Simulation summary

| Compound | Symmetry | System | Functional | Result |
|---|---|---|---|---|
| rock salt barium monotelluride | - | substitutional S impurity at the Te site (S_Te), 1-in-16 replacement | HSE06@PBE | calculated width of the largest electronic gap close to EF 2.267 eV; calculated energy gap between occupied and unoccupied states 2.267 eV |
| rock salt silver monochloride | - | neutral vacant Cl site (Va_Cl), silver-rich, 32 atoms/cell | PBEsol+D3(BJ) | formation enthalpy 0.64 eV |
| C15 NbCr2 | Fd-3m | Ti substituting for Cr, 1 in 16 | r²SCAN+rVV10 | DOS within ~0.4 eV of EF 0.815 states/eV per atom |
| Cu3Au-type NaPb₃(111) | - | 8.4 Å thin film | DFT-r2SCAN | DOS within ~0.2 eV of EF 0.325 states/eV per atom |
| C₂Ge₂Si₃Sn | Pmm2 | substitutional As impurity at the Ge site (As_Ge) (2-fold site), biaxially strained by +3% in the ordered crystal's own (001) plane, 1 out of 8 | DFT-PBEsol | a-axis length 3.222 Å; lattice parameter b 8.071 Å; lattice parameter c 5.302 Å; average bond length at the dopant site (2 nearest neighbors) 2.462 Å; change in average atomic volume 0.228 % |
| InGaSb2 | Cm | Cd substituting for Ga (site 1 of 3), 11.1% Cd | DFT (LDA) | a-axis length 14.67 Å; lattice parameter b 4.422 Å; lattice parameter c 12.61 Å; average bond length at the dopant site (4 nearest neighbors) 2.740 Å; change in average atomic volume 0.479 % |
| tantalum monoboride | - | (001)-cut slab, thickness ~8 Å, Mo replacing the outermost Ta atoms | RPBE | DOS within ~0.2 eV of EF 0.525 states/eV per atom |
| Ge₅P₆Si | Cm | - | PBE0@PBE | calculated bandgap energy 1.24 eV |
| Pd₅Sr | P6/mmm | substitutional Zr impurity at the Sr site (Zr_Sr), 1-in-6 replacement | DFT-r2SCAN | substitution energy E_sub 0.37 eV |
| Ag₂Ge₂Sr | I4/mmm | - | AM05 | DOS within ~0.4 eV of EF 0.320 states/eV per atom |
| CoCu(001) | P2/m | 12.1 Å thin film | DFT-r2SCAN | DOS within ~0.2 eV of EF 0.495 states/eV per atom; spin polarization ratio near the Fermi energy -39.27 %; largest on-site spin moment 1.948 μB |
| antifluorite dirubidium selenide(111) | Fm-3m | 18.4 Å thin film | r²SCAN+rVV10 | calculated minimum direct band gap 2.304 eV |
| Ge₃N₈Si₃ | R-3m | neutral Si-on-Ge antisite (Si_Ge), 28-atom host supercell | HSE06@PBE | calculated width of the largest electronic gap close to EF 2.860 eV; calculated energy gap between occupied and unoccupied states 2.860 eV |
| AlN₂W(11-20) | P3m1 | 9.0 Å thin film | SevenNet-0 (machine-learned potential) | surface formation energy 0.97 J m-2 |
| AgAl | P-6m2 | - | PBE+D3(BJ) | DOS within ~0.2 eV of EF 0.258 states/eV per atom; average band velocity magnitude at EF 9.949 10⁵ m/s |
| PdNiBi2 | P-3m1 | (10-10) surface, 7.4 Å film | DFT-PBE | surface formation energy 0.65 J m-2 |